First-principles data

We ran DFT (r2SCAN) on Hf2Sn4Ta2O13 [P1] and found that its bulk modulus K is 114 GPa. When orthorhombic Ta2W2C3N [Cmm2] is calculated with DFT (r2SCAN), the bulk modulus K is 364 GPa. When Mo4S35 [P-1] is calculated with r²SCAN+D4, the bulk modulus K is 22 GPa. We ran DFT (r2SCAN) on monoclinic CuAlF4 (copper aluminum fluoride) [P2_1/c] and found that its bulk modulus K is 31 GPa. We ran r²SCAN+rVV10 on tetragonal TlMg3In5Te12 (thallium magnesium indium telluride) [I-4] and found that its bulk modulus K is 27 GPa. We ran r²SCAN+rVV10 on monoclinic Sc6Sb5Se [C2/m] and found that its bulk modulus K is 74 GPa. We ran r²SCAN+rVV10 on monoclinic LiBiSe2 (lithium bismuth selenide) [C2/c] and found that its bulk modulus K is 40 GPa. When tetragonal BeAl2ThN4 (beryllium aluminum thorium nitride) [I-42m] is calculated with DFT (r2SCAN), the bulk modulus K is 152 GPa. We ran DFT (r2SCAN) on rhombohedral ordered Zr0.5Ti0.5N [R-3m] and found that its bulk modulus K is 261 GPa. We ran r²SCAN+U on Cu(NO3)2 [Pbca] and found that its bulk modulus K is 36 GPa. When monoclinic pentavanadium octasulfide [C2/m] is calculated with DFT (r2SCAN), the bulk modulus K is 55 GPa. We ran DFT (r2SCAN) on rhombohedral Bi6VO12 (bismuth vanadium oxide) [R-3] and found that its bulk modulus K is 86 GPa.